## HfO2 [Pca2_1, no. 29], Si_Hf–Sc_Hf complex, charge-state-specific ground-state geometry
r²SCAN results
remark: the pair may not be bound; not checked against measurements
lowest principal value of the elastic dipole (positive if it expands the crystal) (charge -3, Fermi level at the valence band top): 9.9 eV
middle principal value of the elastic dipole (positive if it expands the crystal) (charge -3, Fermi level at the valence band top): 12.3 eV
highest principal value of the elastic dipole (positive if it expands the crystal) (charge -3, Fermi level at the valence band top): 22.0 eV